r2SCAN on r2SCAN+rVV10 geometries run on fluorinated m-HfO2(-111) at a coverage of 18.3 F atoms nm⁻², surface Hf atom (bonded to 3 O and 4 F, and to Cl of the adsorbate; 1.8 Å below the adsorbate-free surface's top heavy atom) beside intact adsorbed HfCl4, coverage 0.76 per nm² (remark: the surface is metastable, as it has a lower form; partly dissociated, with a bond stretched by over 18%; a bond of the surface opens) finished: net Bader charge of the hafnium atom in the ground state = 2.70 e